compound  case  method  remark  mean bond length ⟨r⟩ of the stretching bonds [Å]  Cartesian interatomic force constant along the bond [eV/Å²]  contribution of the assigned motion to the band [%]
a-InGaZnO₄ surface at a coverage of 6.9 OH/nm²  band of the Al-O stretch of O bonded to Al, Ga and In (mixed with the In-O stretch of O bonded to Al, Ga and In; one mode per cell) at the reacting site before the step O-AlMe(OiPr)* + H2O → O-Al(OH)(OiPr)* + CH4 (earlier: AlMe2(OiPr) monomer binds at O-H and loses Me as CH4), computational cell 1.2 nm² in area  r2SCAN+rVV10  one small patch, and a learned potential made the glass  1.784  12.6  45